First-principles data

rhombohedral ordered Li2S0.5Se0.5(11-20) [R-3m, no. 166], thickness t = 8.3 Å by PET-OMat-S (machine-learned potential) => surface energy 0.44 J/m²